Simulation summary

[PET-MAD-S 1.6 (machine-learned potential)] tetragonal Pb2Sn2Se3S in I4/mmm, at 1 GPa: volume = 27.3 A^3/atom
[PET-OMAD-S (machine-learned potential)] orthorhombic GaAlNSb in Pmm2: volume = 18.2 A^3/atom
[GFN1-xTB (tight binding)] orthorhombic GeC in Pnnm: volume = 12.8 A^3/atom
[EAM (force field)] monoclinic Mo12Pt2AgAl in P2/m, -2% biaxial strain in the (010) plane: volume = 15.8 A^3/atom
[DFT-r2SCAN] trigonal Ge3C in P3m1, -0.8% biaxial strain in the (0001) plane: volume = 17.0 A^3/atom
[rev-vdW-DF2] 3R-MoSe2 in R3m, -0.5% biaxial strain in the (0001) plane: volume = 20.3 A^3/atom
[PET-OMat-S (machine-learned potential)] tetragonal FeCoPtNi5 in P4/mmm, +1.2% uniaxial strain along [110]: volume = 11.6 A^3/atom
[PET-OMat-S (machine-learned potential)] monoclinic AlInGa2Zn2O8 in Pm, -0.5% uniaxial strain along [100]: volume = 11.4 A^3/atom